Computed values

Crystal & Symmetry & Theory & Bulk modulus [GPa] \\
\hline
ordered Rb$_2$Se$_{0.8}$S$_{0.2}$ & I4/m & r²SCAN+rVV10 & 17 \\
LaYSi2 & Amm2 & r²SCAN & 79 \\